Simulation summary

According to DD-PBE0 on HSE06 geometries, Li substituting for Mg neighboring interstitial H in MgO (charge -1, spin 1/2, about C3v symmetry, nucleus: Mg with 1 H at 1.97 Å and 6 O at 2.10 to 2.14 Å, 1.97 Å from the atom with the most spin, mean of 3 alike) (remark: this charge is never the stable one; the isotropic part lacks core polarization) has a ²⁵Mg Fermi contact term a_iso of 3.11 MHz and an anisotropic ²⁵Mg hyperfine coupling constant b (A∥ = a + 2b) of -0.59 MHz.